PET-OMat-S (machine-learned potential) predicts that Ge1 In1 P1 (space group Cm) has a formation energy from the elements of 0.1 eV atom⁻¹. rev-vdW-DF2 gives Cd3 Hg5 O8 (space group P1) a CBM effective mass of 1.37 m₀.